Simulation summary

[DSH] ZnCu2SiS4 [Pmn21], at 10 gigapascals: calculated smallest valence-to-conduction band gap at the same k-point = 3.579 eV [lab value: ZnCu2SiS4 (wurtz-stannite, Pmn21) at ambient pressure: smallest direct gap = 3.32 eV (300 K)]
[MVS] CdInPSe [R3m], -4.5% uniaxial strain along [0001]: calculated smallest valence-to-conduction band gap at the same k-point = 1.594 eV
[r2SCAN0] Sn2Pb2Se2TeS [Cm], uniaxial strain ∥ [010]: -0.8%: calculated smallest valence-to-conduction band gap at the same k-point = 1.480 eV, energy difference ΔE with respect to the unstrained lattice = 0.281 meV atom⁻¹, uniaxial normal stress (compression negative) = -0.343 GPa
[N12-SX] Pb5Se3Te2 [Immm]: calculated smallest valence-to-conduction band gap at the same k-point = 0.896 eV
[PBEsol+D3(BJ)] cristobalite-type BAsO4 [I-4]: calculated smallest valence-to-conduction band gap at the same k-point = 4.796 eV
[DFT-PBEsol] AuBa2N [R-3m]: calculated smallest valence-to-conduction band gap at the same k-point = 0.521 eV
[HISS+SOC] AgAlO2 [Pna21]: calculated smallest valence-to-conduction band gap at the same k-point = 3.431 eV
[DFT-HSE06] OsAgCsO4 [I-4], at the lattice parameters of CsNaOsO4: calculated smallest valence-to-conduction band gap at the same k-point = 2.011 eV
[HISS] Cs2SnZn2Te4 [C2/m]: calculated smallest valence-to-conduction band gap at the same k-point = 1.609 eV, orientationally averaged effective hole mass (harmonic average) = 0.706 mₑ
[DFT (LDA)] Lu2Ba2O5 [P4/mmm], +3% equibiaxial strain in (001), other strain components zero: calculated smallest valence-to-conduction band gap at the same k-point = 1.912 eV
[DFT (LDA)] Al2ZnGeN4 [Pm], at the lattice parameters of ZnAl2SnN4: calculated smallest valence-to-conduction band gap at the same k-point = 1.251 eV
[GW (G₀W₀@HSE06)] BeZn2Te3 [P3m1], at 1 GPa: calculated smallest valence-to-conduction band gap at the same k-point = 3.307 eV
[DFT-HSE06] SnSiS2Se2 [C2], at the lattice parameters of GeSiS2Se2: calculated smallest valence-to-conduction band gap at the same k-point = 2.825 eV
[DFT-HSE06] Pd2Ti2GeSi [R3m], -1.2% isotropic strain within the (0001) plane: calculated smallest valence-to-conduction band gap at the same k-point = 1.683 eV
[DFT-r2SCAN] Al4InPAs4 [R3m], uniaxial strain ∥ [0001]: -0.75%: calculated smallest valence-to-conduction band gap at the same k-point = 1.659 eV
[DFT (LDA)] Sr2SiO4 [Fddd]: calculated smallest valence-to-conduction band gap at the same k-point = 4.057 eV
[DFT-HSE06] Ra2SrS3 [Immm]: calculated smallest valence-to-conduction band gap at the same k-point = 3.300 eV
[DFT-HSE06] AcCsSSe [R3m]: calculated smallest valence-to-conduction band gap at the same k-point = 3.708 eV
[MS2] AlSc2N3 [Immm], uniaxial strain ∥ [001]: -0.5%: calculated smallest valence-to-conduction band gap at the same k-point = 1.975 eV
[DD-r2SCANH+SOC] LiLaCaS3 [C2/m], at the lattice parameters of CaYLiS3: calculated smallest valence-to-conduction band gap at the same k-point = 2.946 eV
[rSCAN] Li2Be2PBi [P4mm]: calculated smallest valence-to-conduction band gap at the same k-point = 0.900 eV
[DFT-HSE06] BiMgRbBr6 [P312]: calculated smallest valence-to-conduction band gap at the same k-point = 4.418 eV
[DFT-HSE06] K2AsF5 [I4mm]: calculated smallest valence-to-conduction band gap at the same k-point = 6.696 eV
[N12-SX] RbK3Na2As2 [P3m1], -2% uniaxial strain along [11-20]: calculated smallest valence-to-conduction band gap at the same k-point = 0.656 eV, energy difference ΔE with respect to the unstrained lattice = 1.454 meV atom⁻¹, uniaxial normal stress (compression negative) = -0.667 GPa
[DFT (LDA)] YBiO4 [P2/c]: calculated smallest valence-to-conduction band gap at the same k-point = 0.804 eV
[DFT-HSE06] Bi2Te3 [R-3c]: calculated smallest valence-to-conduction band gap at the same k-point = 1.091 eV [lab value: Bi2Te3 (R-3m): smallest direct gap = 0.18 eV]
[optB86b-vdW] Pb6STe5 [P-3m1]: calculated smallest valence-to-conduction band gap at the same k-point = 0.686 eV
[DFT-HSE06] Cu2Ba4AsP [P2/m]: calculated smallest valence-to-conduction band gap at the same k-point = 1.193 eV
[DFT-HSE06] Al6As5Sb [P3m1]: calculated smallest valence-to-conduction band gap at the same k-point = 1.349 eV
[DFT (LDA)] KLiSnS2 [C2/m], at 4 GPa: calculated smallest valence-to-conduction band gap at the same k-point = 1.585 eV
[DD-PBE0] La4N2S3 [C2/c], +3% uniaxial strain along [010], other dimensions held: calculated smallest valence-to-conduction band gap at the same k-point = 2.832 eV
[HISS] Ga4AlP3Sb2 [R3m], on the lattice of Ga4AlAs3Sb2: calculated smallest valence-to-conduction band gap at the same k-point = 0.504 eV